formula	space group	system	method	result
Pd2Bi(110) surface	Cmc21, #36	slab thickness = 10.1 Å	r²SCAN	mean nearest-neighbour (NN) spacing 2.720 Å; film thickness (nucleus to nucleus) 8.900 Å; closest atom–atom distance 2.656 Å
NiCuIn4	-	slab model of the (101) surface, film thickness ~7 Å, {111}-oriented with respect to the parent cubic axes, Al in place of the outermost In	PBEsol	mean nearest-neighbour (NN) spacing 2.534 Å; height difference Δz between the highest and lowest atoms 4.242 Å; distance from a substituent to the closest unsubstituted atom of the slab 2.460 Å
Ta2NbSiC4	P3m1	(11-20) surface, 6.6 Å film	r²SCAN	mean nearest-neighbour (NN) spacing 1.947 Å; film thickness (nucleus to nucleus) 5.168 Å; closest atom–atom distance 1.796 Å
CaAuBiSe3(010) surface	P21/m, #11	slab thickness = 4.0 Å	PBEsol	mean nearest-neighbour (NN) spacing 2.589 Å; film thickness (nucleus to nucleus) 3.791 Å; closest atom–atom distance 2.451 Å
CoAlGe(100) surface	P4/nmm, #129	slab thickness = 9.7 Å	r²SCAN	mean nearest-neighbour (NN) spacing 2.364 Å; film thickness (nucleus to nucleus) 8.210 Å; closest atom–atom distance 2.295 Å
Nb4NiInC2	P-6m2	(11-20) surface, 4.7 Å film	r²SCAN	mean nearest-neighbour (NN) spacing 2.262 Å; film thickness (nucleus to nucleus) 3.406 Å; closest atom–atom distance 2.085 Å
Ti5As2S(100) surface	Pbam, #55	slab thickness = 10.2 Å	r²SCAN	mean nearest-neighbour (NN) spacing 2.417 Å; film thickness (nucleus to nucleus) 9.442 Å; closest atom–atom distance 2.248 Å
disodium chromate (Na2CrO4)	I-42m, #121	(100) surface plane, slab thickness = 8.3 Å	HSE06	mean nearest-neighbour (NN) spacing 1.800 Å; film thickness (nucleus to nucleus) 7.374 Å; closest atom–atom distance 1.608 Å
TaIr2Ga	-	slab model of the (100) surface, t_film ≈ 8 Å, surface ∥ parent {110}_tet, Si replacing the outermost Ga	PBEsol	mean nearest-neighbour (NN) spacing 2.664 Å; height difference Δz between the highest and lowest atoms 6.088 Å; distance from a substituent to the closest unsubstituted atom of the slab 2.716 Å
Ti2Cu3Si(10-10) surface	P63/mmc, #194	slab thickness = 4.2 Å	PBEsol	mean nearest-neighbour (NN) spacing 2.432 Å; film thickness (nucleus to nucleus) 2.841 Å; closest atom–atom distance 2.356 Å
ZrPdGe(001) surface	Pnma, #62	slab thickness = 15.4 Å	r²SCAN	mean nearest-neighbour (NN) spacing 2.619 Å; film thickness (nucleus to nucleus) 14.02 Å; closest atom–atom distance 2.512 Å
BaRu2BP(100) surface	I4mm, #107	slab thickness = 8.0 Å	PBEsol	mean nearest-neighbour (NN) spacing 2.327 Å; film thickness (nucleus to nucleus) 6.316 Å; closest atom–atom distance 2.018 Å
RhPd4Ni4	-	(100) film, about 8 Å thick (on the ordered crystal's own axes), with Co for the outermost Ni	PBEsol	mean nearest-neighbour (NN) spacing 2.484 Å; height difference Δz between the highest and lowest atoms 6.727 Å; distance from a substituent to the closest unsubstituted atom of the slab 2.410 Å
Sr3Au2Sn2(001) surface	C2/m, #12	slab thickness = 7.6 Å	r²SCAN	mean nearest-neighbour (NN) spacing 2.944 Å; film thickness (nucleus to nucleus) 5.338 Å; closest atom–atom distance 2.665 Å
Ag2Zn2TeO6(010) surface	C2/m, #12	slab thickness = 4.6 Å	HSE06	mean nearest-neighbour (NN) spacing 1.999 Å; film thickness (nucleus to nucleus) 2.899 Å; closest atom–atom distance 1.912 Å
Li2MgZnN2(11-20) surface	R3m, #160	slab thickness = 3.5 Å	HSE06	mean nearest-neighbour (NN) spacing 1.990 Å; film thickness (nucleus to nucleus) 3.621 Å; closest atom–atom distance 1.919 Å
LaYFe2CGe2(010) surface	Cm, #8	slab thickness = 4.0 Å	PBEsol	mean nearest-neighbour (NN) spacing 2.121 Å; film thickness (nucleus to nucleus) 2.991 Å; closest atom–atom distance 1.732 Å
Hf2TaNi(110) surface	P4/mmm, #123	slab thickness = 8.8 Å	r²SCAN	mean nearest-neighbour (NN) spacing 2.627 Å; film thickness (nucleus to nucleus) 6.696 Å; closest atom–atom distance 2.526 Å
CaCl2	P42/mnm	(101) surface, 3.5 Å film	HSE06	mean nearest-neighbour (NN) spacing 2.670 Å; film thickness (nucleus to nucleus) 1.726 Å; closest atom–atom distance 2.670 Å
CoIn2	-	slab model of the (101) surface, ≈8 Å thick, Co → Ir substitution at the outermost Co sites	PBEsol	mean nearest-neighbour (NN) spacing 2.616 Å; height difference Δz between the highest and lowest atoms 7.191 Å; distance from a substituent to the closest unsubstituted atom of the slab 2.626 Å
SnSSe	P2/m, #10	freestanding sheet, layer count 2	HSE06+D3	mean nearest-neighbour (NN) spacing 2.606 Å; height difference Δz between the highest and lowest atoms 9.510 Å; mean interlayer distance 6.296 Å
MgRuCoSi(110) surface	F-43m, #216	slab thickness = 12.3 Å	r²SCAN	mean nearest-neighbour (NN) spacing 2.454 Å; film thickness (nucleus to nucleus) 11.31 Å; closest atom–atom distance 2.375 Å
RhNi4Cu4(001) surface	I4/mmm, #139	slab thickness = 3.5 Å	PBEsol	mean nearest-neighbour (NN) spacing 2.405 Å; film thickness (nucleus to nucleus) 1.858 Å; closest atom–atom distance 2.373 Å
TeAsCl	P63mc, #186	freestanding sheet, 1 monolayer	r2SCAN+D3(BJ)	mean nearest-neighbour (NN) spacing 2.737 Å; height difference Δz between the highest and lowest atoms 3.148 Å; length of lattice vector a 3.891 Å
YInSe3	P21/m	(100) surface, 20.9 Å film	r²SCAN	mean nearest-neighbour (NN) spacing 2.647 Å; film thickness (nucleus to nucleus) 18.96 Å; closest atom–atom distance 2.518 Å
zinc aluminum selenide (ZnAl2Se4)	I-42m, #121	(101) surface plane, slab thickness = 14.6 Å	HSE06	mean nearest-neighbour (NN) spacing 2.364 Å; film thickness (nucleus to nucleus) 13.86 Å; closest atom–atom distance 2.256 Å
MnCo3B2	Fmm2	(110) surface, 7.2 Å film	r²SCAN	mean nearest-neighbour (NN) spacing 2.030 Å; film thickness (nucleus to nucleus) 6.346 Å; closest atom–atom distance 1.904 Å
TaNi2P2	P-3m1	(10-11) surface, 13.8 Å film	r²SCAN	mean nearest-neighbour (NN) spacing 2.226 Å; film thickness (nucleus to nucleus) 11.93 Å; closest atom–atom distance 2.099 Å
Ag2ClBr	I-42d	(110) surface, 8.5 Å film	r²SCAN	mean nearest-neighbour (NN) spacing 2.545 Å; film thickness (nucleus to nucleus) 6.939 Å; closest atom–atom distance 2.472 Å
Zr4FeAg	-	slab model of the (110) surface, ≈9 Å thick, Zr → Ti substitution at the outermost Zr sites	PBEsol	mean nearest-neighbour (NN) spacing 2.570 Å; height difference Δz between the highest and lowest atoms 7.883 Å; distance from a substituent to the closest unsubstituted atom of the slab 2.229 Å
K2BaCd2Te4(010) surface	C2/m, #12	slab thickness = 6.9 Å	PBEsol	mean nearest-neighbour (NN) spacing 2.957 Å; film thickness (nucleus to nucleus) 4.891 Å; closest atom–atom distance 2.602 Å
Mn3Ni(0001) surface	P63/mmc, #194	slab thickness = 7.8 Å	r²SCAN	mean nearest-neighbour (NN) spacing 2.314 Å; film thickness (nucleus to nucleus) 5.976 Å; closest atom–atom distance 2.268 Å